Computed values

WTaBa2O6 (space group Fm-3m); r2SCAN+U shifted to the HSE06 gap; long-wavelength refractive index 2.50; electronic contribution to the dielectric constant 6.26; refractive index at 589 nm 3.38; absorption threshold for vertical transitions at α = 1 μm⁻¹ 2.17 eV; theoretical onset–gap separation (E_onset − E_gap) 1.40 eV; absorption threshold for vertical transitions at α = 10 μm⁻¹ 2.27 eV
CdH3SI3 (space group Pm); r2SCAN+rVV10; electron effective mass m* 0.30 m_e
AgMg4Y3 (space group P4/mmm); r²SCAN; C11 66.1 GPa; C12 33.8 GPa; C13 41.1 GPa; C33 58.8 GPa; C44 34.0 GPa; C66 42.2 GPa
LaVSe3 (space group Pnma); r²SCAN; electron effective mass along c 0.95 m_e; me* along a 1.4 m_e; effective mass of electrons along the crystallographic b axis 2.1 m_e
CoLaPN (space group P4/nmm); r²SCAN; electronic density of states at the Fermi level N(EF) 0.38 per eV per atom
Sc2CrTeO8 (space group Cmmm); r²SCAN; magnitude of ms(Cr) with SOC 1.71 Bohr magnetons
CuMn3O8 (space group R-3m); r2SCAN+U+rVV10; free-carrier plasma frequency 1.02 eV; rms band velocity at the Fermi level 1.68 ×10⁵ m/s; electrical resistivity times electron MFP 84.7 ×10⁻¹⁶ Ω m²; ωp,min 0.76 eV; Drude plasma energy (maximum over directions) 1.12 eV; ρλ along the most favorable axis 70.6 ×10⁻¹⁶ Ω m²
Sc6AsSe2S3 (space group C2/m); r²SCAN; atomic volume 19 Å^3/atom
NpFr3F7 (space group Cm); r2SCAN+U; spin splitting between the valence band edges 2.08 eV; opposite-spin conduction band edge above the CBM 0.57 eV
Ti3Zn2Al4 (space group C2/m); r²SCAN; λ_dip (reflectance) 460 nm; reflectance at the dip 40 %
AuRhSr4 (space group P4/mmm); r²SCAN; reflectance at 450 nm 57 %; reflectance at 550 nm 58 %; reflectance at 633 nm 64 %; reflectance at 650 nm 64 %
Zn4Pd2Ca3 (space group C2/m); r²SCAN; Pd-site Vzz 3.72 ×10²¹ V/m²; quadrupole asymmetry parameter for palladium 0.49; magnitude of CQ(Pd) 59.4 MHz; max. NQR freq. (Pd) 17.1 MHz